Simulation summary

Hf₀.₅Zr₀.₅O₂ (polar orthorhombic, No. 29) doped with Al and W on 12.5% and 6.25% of the cation sites respectively (zero pressure, one Hf₁₃Zr₁₃Al₄W₂O₆₄ SQS) was studied in DFT (LDA) (remark: not checked against measurements; uncertain, as one strain is very soft), where its Hill-averaged bulk modulus equals 178 GPa and its shear modulus (Voigt–Reuss–Hill average) equals 94 GPa.

anatase-structured TiO₂ ((001) film clamped to the lattice of CaRuO3, space group I41/amd, the ideal anatase cell's axes a ≤ b) was studied in DFT (PBEsol) (remark: the same calculation in PBEsol on the r2SCAN+rVV10 structure missed its lab check), where its ε_∞ along a equals 6.88, its ε_∞ (E ∥ b) equals 6.88 and its ε_∞ along c equals 6.35.

Within rev-vdW-DF2//r2SCAN+rVV10, the reaction Br(g) → Br(surface) on Br-covered Al(110) at a coverage of 1.1 Br atoms/nm², starting from the clean surface (0.90 nm^2 surface supercell) (remark: r2SCAN+rVV10 missed its lab check) is found to have a mean differential reaction energy over the range from zero to this coverage of -3.27 eV.

hydrolytic Ge–Si cleavage facilitated by aqueous ethylenediamine in a GeH₂(SiH₃)-SiH₃ cluster representing SiGe (3 extra explicit H2O, [etchant] = 1 M, direct route, no adduct) was studied in ωB97M-V/SMD//B3LYP-D4 (remark: this method missed its lab check; rough, as its top isn't a saddle; ωB97M-V's barriers for Ge and SiGe are far above those from measured etch rates), where its gas-phase ΔE_el part of the activation Gibbs energy at 25 °C equals 144.7 kJ mol⁻¹, its implicit-solvent correction to the activation free energy at 25 °C equals -58.9 kJ mol⁻¹, its ΔZPE‡ at 25 °C equals 4.7 kJ mol⁻¹, its thermal enthalpy correction to ΔG‡ (excluding ZPE) at 25 °C equals 1.2 kJ mol⁻¹ and its contribution of the entropy of activation to ΔG‡ at 25 °C (−TΔS‡) equals 49.9 kJ mol⁻¹.

Within r2SCAN-D4//ωB97X-D3(BJ), the gas-phase dissociation Nb(vinyl)F4 → Nb(vinyl)F3 + F (remark: not checked against measurements) is found to have a bond cleavage energy at 0 K of 5.46 eV.

Within r2SCAN+rVV10, tetragonal (P42/nmc) ZrO2 with Gd on 6.25% of the cation sites and compensating vacancies on 1.56% of the O sites (stress-free, one quasi-random Zr30Gd2O63 cell) is found to have a cell volume normalized per cation site of 33.81 Å³.

Within r2SCAN+rVV10, a ferroelectric Pca2_1 Hf₀.₅Zr₀.₅O₂(001) film sandwiched between V-terminated VN(111) electrodes under short-circuit conditions (8 cation planes thick, ordered alloy, rock-salt VN strained to fit the film, abrupt single-domain model, polarization counted from cubic fluorite, planes counted from the interface that the polarization points away from) (remark: not checked against measurements) is found to have an out-of-plane polar shift between the cation and anion sublattices at cation layer 2 of 0.30 angstrom, an out-of-plane polar shift between the cation and anion sublattices at cation layer 3 of 0.31 angstrom, an out-of-plane polar shift between the cation and anion sublattices at cation layer 4 of 0.31 angstrom, an out-of-plane polar shift between the cation and anion sublattices at cation layer 5 of 0.31 angstrom, an out-of-plane polar shift between the cation and anion sublattices at cation layer 6 of 0.32 angstrom and an out-of-plane polar shift between the cation and anion sublattices at cation layer 7 of 0.32 angstrom.

The reaction O-H* + HfCpCl3 → O-HfCl3* + CpH (HfCpCl3 = trichloro(cyclopentadienyl)hafnium) on Cu₂O(100) slab with 5.6 bridge-bonded OH per nm² (native Cu oxide model) (in-plane cell area 1.43 nm², pressure of the gas 10 Pa) was studied in transition-state theory on HSE06-D3(BJ)//r2SCAN+rVV10 (remark: r2SCAN+rVV10 missed its lab check on sticking probabilities; includes a rearrangement of the surface; with estimated vibrations), where its log10 of the net rate per site in s⁻¹ at 150 °C, ignoring competing reactions equals 1.1, its log10 of the net rate per site in s⁻¹ at 250 °C, ignoring competing reactions equals 3.0, its log10 of the net rate per site in s⁻¹ at 350 °C, ignoring competing reactions equals 2.5 and its log10 of the net rate per site in s⁻¹ at 450 °C, ignoring competing reactions equals 2.0.

the gas-phase reaction TaF4(NEt2) → TaHF4 + EtN=CHMe was studied in ωB97M(2)//PBE0-D3(BJ) (remark: not checked against measurements), where its molar enthalpy of reaction, Δ_rH_m, at 298 K equals 204.4 kJ mol⁻¹.

Within r2SCAN-D4//ωB97X-D3(BJ), F⁻ formation from CF₃CF=CH₂ by gas-phase DEA with CF₃CCH₂ as the neutral co-product (parent molecule: 2,3,3,3-tetrafluoropropene) (remark: not checked against measurements) is found to have a thermochemical threshold E_th(0 K) of 1.85 eV.

the C40 NbSi2(0001) / 7 atomic planes of N-terminated rock-salt TiN(111) / C40 NbSi2(0001) junction (bottom/middle/top, surface cell ratio 3:7:3, ε_max = 3.3%, in-plane rotation of close-packed rows between adjacent crystals 17° (lower interface), 17° (upper interface)) was studied in LAK + Landauer transport (remark: the same calculation in r2SCAN missed its lab check on sharp joins of pure metals; an idealized interface), where its area-specific resistance equals 5.62 fΩ m², its average reflection probability R equals 66.0 % and its Landauer–Büttiker conductance per unit area equals 0.1175 ×10¹⁵ S/m².

Within LAK on r2SCAN geometries, an In atom (bonded to 6 O; 3.87 Å from the defect) at interstitial H (charge -1; as H on metal; nearest metals Ga at 1.6 Å, In at 2.5 Å, Ga at 3.0 Å, Ga at 3.2 Å and Ga at 3.5 Å) in amorphous InGaO_x (In/Ga = 1/5) (remark: such values missed their lab check, which had only other elements; a learned potential made the glass; usually not the lowest form at this charge) is found to have a nuclear quadrupole interaction constant C_Q(¹¹⁵In) of 153 MHz.

A surface Ir atom (bonded to O and 9 Ir, and to O of the adsorbate; 1.1 Å below the adsorbate-free surface's top heavy atom) beside intact adsorbed RuO4 on Ir(111), with a quarter layer of O in fcc hollows (2×2) (coverage 0.98 per nm²) was studied in r2SCAN on r2SCAN+rVV10 geometries (remark: a bond of the surface opens), where its Ir Bader charge (ground state) equals 0.44 e and its Q_Bader of Ir (final state, incl. core-hole charge) equals 0.26 e.

Within r2SCAN+rVV10, Sb on In's site beside a vacancy of Se in free-standing monolayer InSe (remark: a lower bound, as the guest's own compounds aren't counted; not checked against measurements) is found to have a neutral defect formation energy under In-rich conditions, with μ_Sb referenced to solid Sb of 2.18 eV and a neutral defect formation energy under Se-rich conditions, with μ_Sb referenced to solid Sb of 2.18 eV.

Within r2SCAN+rVV10, the reaction [C2H3O2]* + Hf(OtBu)4 → OtBu* + [C2H3O2]Hf(OtBu)3 (Hf(OtBu)4 = tetrakis(tert-butoxo)hafnium) at a full inhibitor layer of acetic acid (bound by AcOH + NH2* → C2H3O2* + NH3; 4.3 per nm²), less one molecule per cell, on amorphous Si₃N₄ with 4.3×10¹⁴ cm⁻² NH₂ and 4.3×10¹⁴ cm⁻² NH (simulation cell cross-section 1.16 nm²) (remark: an unconfirmed saddle; one patch of a glass that a learned potential made; the slab has a lower form) is found to have a Bader charge on the reacting Si atom in the transition state of 3.07 e and a Bader charge on the reacting Hf atom in the transition state of 2.69 e.

Within LAK on r2SCAN geometries, an O atom (bonded to 2 In and 2 Zn at 1.99 to 2.32 Å) in low-density amorphous InGaZnO₄ (4.75 g/cm³) (sample 8, generated by quenching, no defect introduced) (remark: such values missed their lab check; a learned potential made the glass) is found to have a nuclear quadrupole coupling constant C_Q of ¹⁷O of 3.07 MHz.

Within transition-state theory on r2SCAN+rVV10, the etch step Cl2(g) → Cl (on a further H) + Cl (on the site's own Si and its neighbour Si), with the surface's Si-Si (the named bond) and Si-H parted, which frees HCl (the first reaction of Cl2 near the Si-Si chain bond of (*Si)(*SiH)SiCl2; once the site has reacted with 1 HCl) on H/Si(110) at a coverage of one H on every top-layer Si atom (supercell cross-section 1.25 nm²) (remark: this method missed its lab check on barriers; another bond may react more easily) is found to have a log10 reaction rate (s⁻¹ per free site, from gas, 1 Torr, 25 °C) of -0.8, a log10 reaction rate (s⁻¹ per free site, from gas, 1 Torr, 250 °C) of 0.7, a log10 reaction rate (s⁻¹ per free site, from gas, 1 Torr, 600 °C) of 1.6, a log10 of the forward rate constant (s⁻¹) at 25 °C, starting from the adsorbed reactant of 5.2, a log10 of the forward rate constant (s⁻¹) at 250 °C, starting from the adsorbed reactant of 8.2 and a log10 of the forward rate constant (s⁻¹) at 600 °C, starting from the adsorbed reactant of 9.8.

Within DFT (r2SCAN), an In atom (bonded to 6 O; to 5 O without the defect; 3.72 Å from the defect) at interstitial H (charge -1; as H on metal; nearest metals In at 1.7 Å, Ga at 2.5 Å, Ga at 2.6 Å, Ga at 3.3 Å and Ga at 3.3 Å) in amorphous 2:2:1 indium-gallium-zinc oxide (remark: such values missed their lab check, which had only other elements; a learned potential made the glass; the structure isn't a minimum in HSE06; usually not the lowest form at this charge) is found to have a nuclear quadrupole interaction constant C_Q(¹¹⁵In) of 118 MHz and an asymmetry parameter of the nuclear quadrupole interaction of 0.81.

Within optB88-vdW//r2SCAN+rVV10, MoO2Cl2 adsorbed on a full inhibitor layer of trimethoxy(propyl)silane (bound by Si(nPr)(OMe)3 → SiC6H15O3* + ½ H2; 1.8 per nm²) on clean Pt(111) (simulation cell cross-section 1.67 nm²) (remark: not checked against measurements) is found to have an adsorption energy for molecular (undissociated) adsorption, negative if favourable of -0.62 eV.

O vacancy in amorphous In–Ga–Zn–O with a cation ratio In:Ga:Zn of 1:2:1 (171-atom supercell, sample 2, E_F at the CBM, referenced to ½O₂) was studied in HISS (remark: a learned potential made the glass; not checked against measurements), where its ΔE_f of the most stable configuration among the sites, q = 0 equals 2.88 eV.

Within RPBE, Pt_6/β-Mo₂N(001) (bare surface) (most favorable adsorption geometry found, cluster unreacted with the surface) (remark: the same calculation in r2SCAN+rVV10 missed its lab check; a cluster changed between flat and heaped in this method) is found to have an energy gain per atom on clustering of isolated adatoms (positive if clustering is favorable) of -0.14 eV, a detachment energy of one atom to an isolated adatom of -0.31 eV, an E/atom above the bulk metal of -0.16 eV and an average binding energy per atom of the supported cluster, free-atom reference (positive = bound) of 4.99 eV.

Within DFT (r2SCAN), the fcc Rh(001) / 4 atomic planes of rock-salt TiN(001) / fcc Rh(001) junction (listed from the bottom up, matched at 5:4:5 surface cells, strained by up to 0.3%, each crystal's close-packed rows turned from the last one's by 27° then 27°) (remark: an idealized interface) is found to have a lower-interface interlayer spacing, Rh–TiN of 2.27 angstrom, a shortest interfacial Rh-N distance, bottom Rh to TiN of 2.14 angstrom and a shortest interfacial Rh-Ti distance, bottom Rh to TiN of 2.47 angstrom.

near-interface H interstitial in Si₄O₅N₂/Si(001) (0.5 Å deep in the Si from interface 2, bonds to 1 N at charge +1 vs. 1 Si at charge -1) was studied in DFT (r2SCAN) (remark: one site in one model; one charge is only metastable; its depth differs with its charge; the same calculation in HSE06 missed its lab check), where its (+1/0) charge transition level above the Si VBM equals 1.11 eV and its (+1/-1) charge transition level above the Si VBM equals 0.80 eV.

W on Ni's site in NiSi2 in Fm-3m was studied in DFT (r2SCAN) (remark: not checked against measurements), where its principal value of the isotropic elastic dipole tensor, P (positive = expansive) equals 9.0 eV.